Simulation summary

Crystal  Space group  System  Functional  Remark  ω_max(Γ) [1/cm]
BaPtAu4  Cmmm  -  HSE06  without LO-TO splitting  169
ordered In0.5Ga0.5As0.75Sb0.25  P3m1  at a pressure of 2 GPa  PBEsol  without LO-TO splitting  253
full-Heusler TaFe2Al  -  (110) plane strained biaxially by +2.4%  PBEsol  without LO-TO splitting  348
K3CuO2  Ibam  -  HSE06  without LO-TO splitting  525
BeCdSn2SbAs3  Cm  -3.6% biaxial strain in the (001) plane, other dimensions held  r2SCAN  without LO-TO splitting  533
Cs2TiSe3  Cmcm  (010) plane strained biaxially by +2%  HSE06  without LO-TO splitting  363
InAl3SbAs3  Pm  -  PBEsol  without LO-TO splitting  349
A15 wolfram  -  -  PET-OMat-S (machine-learned potential)  without LO-TO splitting  236
CdBe4S4Se  R3m  -  PBEsol  without LO-TO splitting  632
MnAgGa  P6_3/mmc  fixed MnCuGa cell  r2SCAN  doubtful; without LO-TO splitting  289
Nb4Ta3Mo2  P-3m1  -  MACE-MPA-0 (machine-learned potential)  without LO-TO splitting  212
Li2TeF6  P-31m  -  HSE06  without LO-TO splitting  531
Pb2Sn2SeSTe2  Pm  -  r2SCAN  without LO-TO splitting  176
NaLiS  P4/nmm  -  PBEsol  without LO-TO splitting  445
TiNbSiC  P-3m1  -  PET-OMat-S (machine-learned potential)  without LO-TO splitting  623
ZrMoS4  Pm  -  rVV10  without LO-TO splitting  368